* TiNi2Ga/Ge (001) metal-semiconductor junction: r²SCAN specific interfacial energy 0.82 J/m²
* Mg substituting for Ge or Si at the Si0.5Ge0.5/Si(111) heterointerface, 1.95·10¹⁴ at./cm²: HSE06 (remark: the alloy is an ordered stand-in) interface segregation energy E_seg with respect to bulk Si -0.52 eV, bulk-to-interface segregation energy ΔE_seg (Si0.5Ge0.5 bulk reference) 0.05 eV, transfer energy from bulk Si to bulk Si0.5Ge0.5 -0.57 eV
* In (101) (I4/mmm) grown on NaBiO3 (0001) (R-3): r2SCAN+rVV10 (remark: this method failed a lab check: work of separation) work of separation (WoS) 1.68 J/m²
* crystalline TiWN2/a-ZrO2: r²SCAN (remark: a learned potential made the glass; this method failed its lab check) WF_eff 3.822 eV
* PtCoO2/Si (001) metal-semiconductor junction: r²SCAN specific interfacial energy -5.20 J/m²
* monolayer α-In2Se3 (octahedral In down) on TiTe2: r2SCAN+rVV10 with HSE06 band edges (remark: this method failed a lab check: a barrier's change between two contacts, against spectra) Φ_Bn -0.102 eV, Φ_Bp 1.639 eV
* Ta (100) (Im-3m) grown on Hf2Si (001) (I4/mcm): r2SCAN+rVV10 work of separation (WoS) 4.84 J/m², shortest film–substrate distance 2.61 Å, contact potential -0.84 eV
* CuGaTe2 (110) (I-42d)/InP (110) (F-43m): r2SCAN+rVV10 (remark: this method missed its lab check) E_c(film) - E_c(substrate) 0.41 eV
* junction between Zn0.6875Cd0.3125S and Ge, pseudomorphic on GaAs(110): HSE06 with spin–orbit coupling E_v(first layer) - E_v(second layer) -2.007 eV, calculated band gap E_g of the first layer 2.573 eV, calculated band gap E_g of the second layer 0.711 eV
* Cu (111) (Fm-3m) grown on CeO2 (111) (Fm-3m): r2SCAN+rVV10 (remark: this method failed a lab check: work of separation) work of separation (WoS) 1.26 J/m²
* CdSnAs2 (110) (I-42d)/CuInTe2 (110) (I-42d): HSE06 (remark: not checked against measurements) E_v(film) - E_v(substrate) -0.21 eV, E_c(film) - E_c(substrate) -0.86 eV
* W2B (101) with a Rh (111) overlayer: r2SCAN+rVV10 (remark: this method failed its lab check) interfacial cleavage energy 5.45 J/m², W_ad (capped at 2γ_metal) 5.34 J/m², equilibrium contact angle 0 deg
* CaNb2O4 (100) (Pbcm)/BaTiO3 (100) (P4mm): r2SCAN+rVV10 with HSE06 band edges E_v(film) - E_v(substrate) 2.78 eV, E_c(film) - E_c(substrate) 1.59 eV
* CrSb (0001) (P6_3/mmc) grown on BaSiO3 (001) (P2_12_12_1): r2SCAN+rVV10 shortest film–substrate distance 2.07 Å, potential step due to the interface dipole 2.42 eV
* TaRu/β-Ga2O3 (001) metal-semiconductor junction: r²SCAN specific interfacial energy 0.25 J/m²
* CaWO4 (001) with a Pd (001) overlayer: r2SCAN+rVV10 vertical distance across the interface 1.88 Å